{"compound": "GaMg2CaN3", "space_group": "No. 194", "method": "DFT-r2SCAN", "remark": "without LO-TO splitting", "top zone-centre optical mode [cm^-1]": 625}
{"compound": "GaSi3P", "space_group": "No. 31", "method": "DFT-r2SCAN", "average effective mass of the heavier carrier [mₑ]": 0.37}
{"compound": "orthorhombic Bi2Se3", "space_group": "Pnma", "experiment": "Bi2Se3 (tetradymite, R-3m): band gap 0.27 eV (298 K)", "method": "DFT-HSE06", "computed band gap [eV]": 1.54}
{"compound": "ZnNaSb", "space_group": "No. 129", "method": "DFT-PBEsol", "PBEsol (∂P/∂T)_V at 300 K [MPa/K]": 2.49, "isentropic temperature-pressure coefficient (PBEsol, 300 K) [K/GPa]": 13.6}
{"compound": "BiPd2Li2", "space_group": "No. 166", "method": "DFT-r2SCAN", "net magnetization [μB/atom]": 0.00}
{"compound": "ZrSb", "space_group": "No. 63", "method": "DFT-r2SCAN", "volume [Å³/atom]": 23.8}
{"compound": "Pd8Y3Sb4", "space_group": "No. 225", "method": "DFT-r2SCAN", "computed band gap [eV]": 0.00}
{"compound": "PbSb2O6-type CaSb2O6", "method": "DFT-r2SCAN", "ε∞ (r2SCAN)": 3.37}